Computed values

## gas-phase reaction BMe2(NEt2) → BMe(NEt2) + Me
a collision-limit estimate on ωB97M-V//PBE0-D3(BJ) results
remark: not checked against measurements
upper limit of log10 k∞ (k∞ in s⁻¹) at 200 °C: -29.2
upper limit of log10 k∞ (k∞ in s⁻¹) at 300 °C: -20.8
upper limit of log10 k∞ (k∞ in s⁻¹) at 400 °C: -14.9

## the gas-phase reaction GeCl2 → GeCl + Cl
a collision-limit estimate on ωB97M(2)//PBE0-D3(BJ) results
remark: not checked against measurements
upper limit of log10 k∞ (k∞ in s⁻¹) at 200 °C: -27.8
upper limit of log10 k∞ (k∞ in s⁻¹) at 300 °C: -20.2
upper limit of log10 k∞ (k∞ in s⁻¹) at 400 °C: -14.8

## gas-phase reaction CoCp(cod) → Co(cod) + Cp, cod: 1,5-cyclooctadiene
a collision-limit estimate on PBE0-D3(BJ) results
remark: not checked against measurements
upper limit of log10 k∞ (k∞ in s⁻¹) at 200 °C: -19.5
upper limit of log10 k∞ (k∞ in s⁻¹) at 300 °C: -12.5
upper limit of log10 k∞ (k∞ in s⁻¹) at 400 °C: -7.6

## gas-phase reaction TiBr(OMe)3 → TiBr(OMe)2 + OMe
a collision-limit estimate on CCSD(T)//PBE0-D3(BJ) results
remark: not checked against measurements
upper limit of log10 k∞ (k∞ in s⁻¹) at 200 °C: -24.2
upper limit of log10 k∞ (k∞ in s⁻¹) at 300 °C: -16.5
upper limit of log10 k∞ (k∞ in s⁻¹) at 400 °C: -11.0